Crystal	System	Functional	Remark	Result
formation of the GaF$_{2}$⁺/Cl⁻ ion pair in electron collisions with free GaF$_{2}$Cl molecules	-	r²SCAN-D4//ωB97X-D3(BJ)	not checked against measurements	thermochemical threshold at 0 K 9.88 eV
K–Ca pair (neutral atoms, isolated)	lowest electronic state found, head-on collision, by centre-of-mass energy	scalar-relativistic PBE0	not checked against measurements	minimum interatomic separation R$_{min}$ in a collision at 1 eV 2.792 Å; minimum interatomic separation R$_{min}$ in a collision at 3 eV 2.196 Å; minimum interatomic separation R$_{min}$ in a collision at 10 eV 1.710 Å; minimum interatomic separation R$_{min}$ in a collision at 30 eV 1.349 Å; minimum interatomic separation R$_{min}$ in a collision at 100 eV 0.982 Å; minimum interatomic separation R$_{min}$ in a collision at 300 eV 0.727 Å
aqueous half-reaction [CoF3(H2O)3] + e⁻ ⇌ [CoF3(H2O)2]⁻ + H2O	-	PBE0-D3(BJ)/SMD//B3LYP-D4 with no outer waters and a literature proton hydration energy	the same calculation in ωB97M-V/SMD missed its lab check; the method's mean absolute error on like measurements is 0.38 V	standard reduction potential E° versus the standard hydrogen electrode 1.60 V
initially unpassivated platinum (111) surface with chlorine adsorbed to an areal density of 5.0 atoms/nm²	reaction 1/2 Cl2(g) → Cl(surface), 0.80 nm² cell	r²SCAN+rVV10	this method missed its lab check; r2SCAN+rVV10's magnetism here may be an artefact	mean energy change of the reaction on going from zero to this coverage -1.59 eV; mean differential reaction energy over the coverage step from 3.7 per nm² to this coverage -1.53 eV